DFT results

Within r2SCAN+rVV10, trigonal FeGa₂S₄ is found to have an area-normalized exfoliation energy of 16.6 meV/Å².
GeAsSe in Pnna, no. 52 was studied in r2SCAN+D4, where its area-normalized exfoliation energy equals 15.8 meV/Å², its monolayer ionization potential equals 5.925 eV, its net magnetic moment per unit area of a freestanding monolayer equals 0 μB per nm², its calculated smallest direct bandgap minus fundamental bandgap of an isolated layer equals 0.04 eV and its calculated band gap shift of the free-standing single layer relative to the bulk equals 0.40 eV.
GeNbTe₆ in C2/m, no. 12 was studied in r2SCAN+rVV10, where its area-normalized exfoliation energy equals 22.4 meV/Å² and its E_exf (no vdW term) equals 5.66 meV/Å².
PtTe in R-3m, no. 166 was studied in r2SCAN+D4, where its area-normalized exfoliation energy equals 37.5 meV/Å² and its E_exf (no vdW term) equals 18.69 meV/Å².